Sr (0001) on NdCd (110) was studied in r2SCAN+rVV10, where its work of separation W_sep equals 1.19 J/m^2, its d_min (film–substrate) equals 3.47 Å and its V_CPD equals -0.785 eV.